Calculated properties

HSE06 hybrid DFT gives the As_Si-Pt_Si associate in diamond cubic elemental silicon in #227 (charge 0, spin 1/2, about Cs symmetry, nucleus: Si with 3 Si at 2.34 to 2.36 Å and 1 As at 2.38 Å, 3.88 Å from the atom with the most spin, mean of 2 alike) (remark: the isotropic part lacks core polarization) a ²⁹Si HFC Axx (principal value of smallest magnitude) of -10.5 MHz, a middle principal silicon-29 HFC value by magnitude of -10.7 MHz and a ²⁹Si HF tensor principal value Aii (largest in magnitude) of -16.9 MHz.